Computed values

* In2Al5Sb6As [R3m]: LAK mean atomic volume 32 Å^3/atom
* Au6In5Bi [R32], +4.5% uniaxial strain along [1-100]: PET-OMAD-S (machine-learned potential) mean atomic volume 23 Å^3/atom
* MoPt [Pmma]: DFT-HSE06 mean atomic volume 15 Å^3/atom
* In7N3Sb2As2 [P1], under an applied pressure of 1 GPa: DFT-PBEsol mean atomic volume 23 Å^3/atom
* HfZrLiCuSn4 [Pmm2]: DFT-r2SCAN mean atomic volume 20 Å^3/atom
* Sr2MgPd4Sb3 [P-4m2]: DFT-r2SCAN mean atomic volume 23 Å^3/atom
* VSn2PtSe8 [P-3m1]: rev-vdW-DF2 mean atomic volume 23 Å^3/atom
* ordered Sr0.5Ca1.5Ge3 [Pm]: PET-OMat-S (machine-learned potential) mean atomic volume 29 Å^3/atom